[DFT (r2SCAN)] InGa2Al3Sb6 (C2, #5) (remark: doubtful: it includes the strain energy of another functional's geometry): energy of mixing from GaAlSb2 and InAlSb2 in the P-4m2 structure = 0.942 meV/atom